Simulation summary

r²SCAN predicts that tetragonal CuIr₄La₂As₃ [P4̄m2, #115] has a Re(ε) at 633 nm of 6.2 and an ε″(633 nm) of 21.

r²SCAN predicts that monoclinic K₂ZnZr₂F₁₂·6H₂O [P2₁/c, #14] has a number of electrons in occupied 2p states per O atom of 5.1, an occupied O 2p band centre relative to the VBM of -3.46 eV, a number of electrons in occupied 1s states per H atom of 0.3, an occupied H 1s band centre relative to the VBM of -6.51 eV, a number of electrons in occupied 2p states per F atom of 5.6 and an occupied F 2p band centre relative to the VBM of -2.58 eV.